compound	space group	case	method	remark	result
bare amorphous InGaZnO4	-	surface O atom (bonded to Ga, and to C of the adsorbate; 0.3 Å below the adsorbate-free surface's top heavy atom) beside reacted CF2 (split into CF (on Ga and O) and F (on Ga and Zn)), coverage 0.86 per nm²	r²SCAN on r²SCAN+rVV10 geometries	one small patch, and a learned potential made the glass; other products may be lower; less sure, as electrons probably drifted into a level that the hole pulls down	final-state partial charge on O from Bader analysis, including the charge of the core hole -0.71 e
surface reaction between MoOCl3* and Si(CH3)3* giving MoOCl2* and SiCl(CH3)3* on molybdenum (110)	-	-	harmonic transition-state theory on rev-vdW-DF2	this method missed its lab check on barriers; only an estimate, as no saddle converged	log₁₀(k_1/s⁻¹), forward step, per site with θ = 1 for each adsorbed reactant, T = 200 °C -7.6; log₁₀(k_1/s⁻¹), forward step, per site with θ = 1 for each adsorbed reactant, T = 300 °C -4.1; log₁₀(k_1/s⁻¹), forward step, per site with θ = 1 for each adsorbed reactant, T = 400 °C -1.7; log10(k_rev/s⁻¹) at 300 °C, per site at unit coverages 5.6
monoclinic (P21/c) HfO2 with Gd on 6.25% of the cation sites and Nb on 6.25% of the cation sites	-	stress-free, one quasi-random Hf28Gd2Nb2O64 cell	r²SCAN+rVV10	not checked against measurements	direction-averaged optical permittivity 4.69
amorphous In-Ga-Zn-O (In:Ga:Zn = 10:1:1)	-	O atom (bonded to 3 In and 1 Zn; 3.37 Å from the defect) at an O vacancy (charge +2; the missing O was bonded to 3 In and 1 Zn; nearest metals In at 2.5 Å, In at 2.5 Å, In at 2.6 Å, Zn at 2.7 Å and In at 3.3 Å)	r²SCAN	such values missed their lab check; a learned potential made the glass	¹⁷O QCC (C_Q) -1.98 MHz; quadrupolar asymmetry parameter η_Q 0.23
gas-phase dissociative ionization e⁻ + nBuSH → nPr + CH2SH⁺ + 2 e⁻	-	parent molecule: 1-butanethiol	r²SCAN-D4//ωB97X-D3(BJ)	not checked against measurements	reaction threshold energy from thermochemistry at 0 K 10.83 eV
reactant-side complex (gas-phase protolysis, ZrF4 + CH3OH → Zr(CH3O)F3 + HF)	-	total electron spin 0	ωB97X-D3(BJ)	-	length of the Zr–F bond that is cleaved in the reaction 1.93 Å; Mayer bond order (MBO) of the Zr–F bond cleaved during the reaction 0.84; length of the H–O bond that is cleaved in the reaction 0.97 Å; Mayer bond order (MBO) of the H–O bond cleaved during the reaction 0.95; r_Zr–O (bond formed during the reaction) 2.34 Å; Mayer bond order for the zirconium–oxygen bond established in the course of the reaction 0.26
polar orthorhombic (Pca21) HfO2 with Y on 12.5% of the cation sites and Nb on 12.5% of the cation sites	-	stress-free, one quasi-random Hf24Y4Nb4O64 cell, uniform polarization reversal with the polar and spacer layers swapping roles	HSE06 on r²SCAN+rVV10 geometries	not checked against measurements; may be too low, as this method's own top may lie elsewhere; another path to the same state is lower	activation barrier for ferroelectric switching 24.6 meV per formula unit
aqueous equilibrium [Cu(H2O)4]⁺ + S2O3²⁻ ⇌ [Cu(S2O3)(H2O)3]⁻ + H2O	-	ligand, in any protonation state: thiosulfate	PBE0-D3(BJ)/SMD//B3LYP-D4 with 12 explicit outer waters	the same calculation in ωB97M-V/SMD missed its lab check; the method's mean absolute error on like measurements is 2.2 log units	log10 of the stability constant at 25 °C 12.8
β-Ga2O3(010) slab with a fluorinated surface holding 11.6 F per nm²	-	reaction Ga(CH3COO)3* → Ga vacancy + Ga(CH3COO)3(g) at a top Ga atom (originally bonded to 3 F and 2 O), cell area 1.37 nm²	r²SCAN+rVV10	not checked against measurements; a state may be metastable; the surface is metastable, as it has a lower form	desorption energy of the etching product 5.69 eV
intrinsic stacking fault on (111) in a random diamond-cubic Si0.333Ge0.667 alloy	-	no segregation	PBEsol on r²SCAN geometries	the same calculation in r2SCAN missed its lab check	planar fault energy 53.0 mJ/m²
HfZrO4	Pc, #7	hafnium–oxygen divacancy, polar orthorhombic phase, Hf and Zr in alternate (001) planes, charge -3, spin 1/2, on the O site with 2 Hf and 1 Zr at a mean 2.11 Å, about C1 symmetry, nucleus: Hf with 7 O at 2.04 to 2.24 Å, 3.4 Å from the atom with the most spin	HSE	-	Voronoi spin population of the atom 0.004 electrons; N_d↑ − N_d↓ in the atom's PAW sphere 0.004 electrons
reactant complex of the gas-phase oxidative addition Ir(EtCp) + CH3OH → IrH(CH3O)(EtCp)	-	triplet state	ωB97X-D3(BJ)	-	S − ΣS(free reactants) at 298 K, 1 bar -167.0 J/(mol K); Hirshfeld fragment charge (first reactant) -0.22 e; sum of atomic spin populations over the first reactant 1.93
amorphous In-Ga-Zn-O (In:Ga:Zn = 1:1:2)	-	In atom (with a share of the trapped electrons; neighbours O at 2.20, 2.24, 2.27 and 2.33 Å; nearest metal Zn at 2.77 Å; 1.72 Å from the defect) at an O vacancy (charge 0; the missing O was bonded to 2 In and 2 Zn; nearest metals Zn at 1.7 Å, In at 1.7 Å, In at 2.3 Å, Zn at 3.0 Å and Ga at 3.5 Å)	r²SCAN	not checked against measurements; a learned potential made the glass; the structure isn't a minimum in HSE06; with the core hole its sign may differ	In 1s binding energy shift in the initial-state approximation, relative to the In mean in the pristine film 0.43 eV; initial-state contribution to the In 1s binding energy shift, referenced to the same atom with no defect present 0.10 eV
aqueous conversion of [TiO(NO3)(OH)(H2O)3] (distorted octahedral, singlet, ligand bound by 1 O) to [Ti(NO3)(OH)3(H2O)2] (octahedral, singlet, ligand bound by 1 O)	-	balanced by liquid water; ligand, in any protonation state: nitrate	LC-ωPBE-D3(BJ)/SMD//B3LYP-D4 with no outer waters	not checked against measurements	ΔG° at 25 °C -3.9 kJ/mol
coherently strained Cu film on bare MgO(100)	-	-	GGA-PBEsol	the same calculation in r2SCAN+rVV10 missed its lab check on wetting	formation energy per atom of monolayer 1 relative to the unstrained bulk metal (negative = wetting) 1.77 eV; energy change per atom on transferring metal from its unstrained bulk to monolayer 2 -0.35 eV; energy change per atom on transferring metal from its unstrained bulk to monolayer 3 0.18 eV; energy per unit area to cover the bare substrate with one monolayer taken from the bulk metal 3.22 J/m^2; monolayer binding energy per adatom, relative to atoms in vacuum, for the first ML (> 0 if bound) 2.31 eV
(100) face of bare copper	-	ordered monolayer of the thiol C8H18S (R-SH → RS* + ½ H2, R = octyl), 5.26 molecules per square nanometre, with 2 in the computational cell	rev-vdW-DF2	without the metal adatoms that real thiolates bind	no. of gauche bonds in tails 0 per cell; mean number of surface anchoring bonds 4 per molecule; average distance from the adsorbate's S to the surface Cu atoms it is bonded to 2.40 Å
amorphous In-Zn oxide (In:Zn = 1:2)	-	O atom (bonded to 2 In and 2 Zn; 3.21 Å from the defect) at an O vacancy (charge 0; the missing O was bonded to 4 In; nearest metals In at 1.7 Å, In at 1.8 Å, In at 2.5 Å, Zn at 2.9 Å and In at 2.9 Å)	r²SCAN	such values missed their lab check; a learned potential made the glass; includes a lasting rearrangement of the glass	¹⁷O QCC (C_Q) 2.37 MHz; quadrupolar asymmetry parameter η_Q 0.55
non-polar orthorhombic (Pbcn) HfO2 with Al on 18.8% of the cation sites and compensating vacancies on 4.69% of the O sites	-	stress-free, one quasi-random Hf26Al6O61 cell	HSE06 on r²SCAN+rVV10 geometries	not checked against measurements	theoretical bandgap (counting any defect levels) 5.56 eV
pristine NiSi(010) (Pnma, b < a, c)	-	etch step CCl4(g) → CCl2 (on 2 Ni) + 2 Cl (each on 1 Si), where the CCl2 is held only through its Cl, with no bond from its C to the surface (CCl4 breaking its C-Cl bond), cell area 1.13 nm²	RPBE//r²SCAN+rVV10	not checked against measurements; a far lower form of the product probably exists; a structure isn't fully relaxed; the surface is metastable, as it has a lower form	activation energy of the reverse reaction 1.23 eV
monoclinic HfO2	P21/c	C on O's site next to C on O's site, charge -1, spin 1/2, on the O site with 4 Hf at a mean 2.20 Å and the O site with 3 Hf at a mean 2.08 Å, about C1 symmetry, nucleus: O with 3 Hf at 2.02 to 2.14 Å, 2.97 Å from the atom with the most spin	HSE	-	isotropic ¹⁷O HFCC -5.09 MHz; anisotropic part b of the ¹⁷O hyperfine interaction (A∥ = a_iso + 2b) -3.31 MHz; ¹⁷O NQCC 0.68 MHz; electric field gradient asymmetry parameter 0.80; Voronoi spin population of the atom 0.027 electrons; s-orbital spin population in the atom's PAW sphere 0.001 electrons
a shorted capacitor of polar (Pca21) HfO2 (001) between Hf(0001) electrodes	-	8 cation planes thick, hcp Hf strained to fit the film, abrupt single-domain model, polarization counted from cubic fluorite	LDA on r²SCAN+rVV10 geometries	the same calculation in r2SCAN+rVV10 missed its lab check; the electrode is strained by up to 5.6%; includes any change in the interface's bonding	electron barrier change ΔΦ_n upon polarization switching (away from the electrode minus toward it) -0.42 eV
reaction Ti(CH3NCH2)(N(CH3)2)* → Ti(N(CH3)2)* + CH3NCH2* on Al-terminated Al3Ti(110)	-	-	harmonic transition-state theory on r²SCAN+rVV10//rev-vdW-DF2	the same calculation in rev-vdW-DF2 missed its lab check on barriers; may include the slab's own magnetism; the program warned about an electronic state	log10(k_1/s⁻¹), forward step, T = 200 °C -6.1; log10(k_1/s⁻¹), forward step, T = 300 °C -2.8; log10(k_1/s⁻¹), forward step, T = 400 °C -0.5
gaseous Al(CH3O)(CH3)2	-	10 Pa in 100 Pa of N2	unimolecular rate theory on ωB97M-V//PBE0-D3(BJ)	this method missed its lab check on main-group rates	log10 of the total rate of unimolecular breakdown in one step, in s⁻¹, at 100 °C -14.3; log10 of the total rate of unimolecular breakdown in one step, in s⁻¹, at 200 °C -8.5; log10 of the total rate of unimolecular breakdown in one step, in s⁻¹, at 300 °C -4.7; log10 of the total rate of unimolecular breakdown in one step, in s⁻¹, at 400 °C -2.0; T_dec (total one-step unimolecular decomposition rate = 0.01 s⁻¹) 400 °C
the (21-32) twin boundary in hcp Hf	-	-	LAK + Landauer transport	the same calculation in r2SCAN missed its lab check; the boundary changed form in its last relaxation	ASR (area-specific resistance) 2.52 fΩ m²; average reflection probability R 56.2 %; Landauer G/A 0.2233 ×10¹⁵ S/m²